* VSe in Cmcm, orthorhombic, Hf_V, 1 of 16 replaced: r²SCAN substitutional energy 0.65 eV
* Sn4NbTi in I4/mcm, tetragonal, Mo_Nb, 1 of 4 replaced: GGA-PBEsol substitutional energy 0.14 eV
* CuCd2GaTe4 in I-42m, Zn substituting for Cd, 1 in 8: vdW-DF2 (remark: doubtful: it includes the strain energy of another functional's geometry) substitutional energy -0.14 eV
* Sn2La2O7 pyrochlore, As_O (next to 4 La), 1 of 28 replaced: HSE (remark: doubtful: it includes the strain energy of another functional's geometry) substitutional energy 11.85 eV